Calculated properties

HSE06 on r2SCAN geometries predicts that interstitial Hf at the 90° Shockley partial in Si [Fd-3m] (Burgers vector 1/6⟨112⟩, line along ⟨110⟩, glide plane (111), core structure: glide set, with the single-period reconstruction, one defect per 15.4 Å of line) (remark: the same calculation in r2SCAN missed its lab check; the clean core has a lower form, which was corrected for) has a binding energy to the dislocation (positive if they attract, charge +1) of 1.29 eV, a binding energy to the dislocation (positive if they attract, charge +2) of 1.41 eV and a binding energy to the dislocation (positive if they attract, charge 0) of 1.65 eV.